At the HSE06 level, intermetallic TiAg2In (F-43m) shows a calculated bandgap energy of 0.00 eV.
According to r²SCAN, Sc2CS (R3m) has a calculated bandgap energy of 0.52 eV.